a-InGaZnO<sub>4</sub> (cooling rate 3 K/ps), In atom (neighbours O at 2.07, 2.08, 2.14, 2.21, 2.38 and 2.38 Å; nearest metal Zn at 3.07 Å; 2.69 Å from the defect) at interstitial H (charge +1; as a hydroxyl; nearest metals Ga at 2.5 Å, Ga at 2.5 Å, In at 2.7 Å, In at 2.7 Å and In at 3.0 Å) by LAK on r²SCAN geometries (remark: such values missed their lab check, which had only other elements; a learned potential made the glass) => quadrupole coupling C_Q of ¹¹⁵In 289 MHz, field-gradient asymmetry η 0.28